Y3Ru2In(110) (P4/mmm, #123) (slab thickness = 9.7 Å) was studied in PBEsol, where its E_vac − EF equals 3.63 eV.

A film, in (001) orientation, of Hf2IrPd (ca. 9 Å thick, in the ordered crystal's own setting) was studied in BEEF-vdW, where its E_vac − EF equals 4.28 eV.

Within r2SCAN, AgAl(100) (P4/mmm, #123) (slab thickness = 4.3 Å) (remark: doubtful) is found to have an E_vac − EF of 4.22 eV.

Within r2SCAN+rVV10, the (10-11) surface of W4Ni9 (R-3m) (7.9 Å film) is found to have an E_vac − EF of 4.83 eV.